compound	space group	system	theory	result	measured
(110)-oriented chalcopyrite AgInSe2 surface	I-42d, no. 122	film thickness 8.6 Å	PBEsol	surface energy 0.33 J/m²	-
(11-20)-oriented CdSe surface	P63/mmc, no. 194	film thickness 10.2 Å	PBEsol	electron affinity 4.97 eV	CdSe (P63mc): electron affinity = 4.95 eV (approximate value)
(110)-oriented ordered Sr0.5Ca0.5Te surface	P4/mmm, no. 123	film thickness 9.7 Å	LDA	ionization energy 4.76 eV	-
(010)-oriented CN2Nb3 surface	Immm, no. 71	film thickness 4.4 Å	PET-OMat-S (machine-learned potential)	surface energy 1.10 J/m²	-